Simulation summary

ZnCdIn2Al2O8 (Imm2); r2SCAN meta-GGA; alloy formation enthalpy from the Imma parent compounds CdInAlO4 and ZnInAlO4: 11.56 meV atom⁻¹